| Formula | Symmetry | Case | Functional | Total spin moment per cell [μ_B] | Maximum atom-resolved spin moment [μ_B] |
|---|---|---|---|---|---|
| NaAlSe$_{2}$ | C2/c | point defect I$_{\mathrm{Se}}$, 1 of 16 replaced | rMS-RPBEl | 0.999 | 0.203 |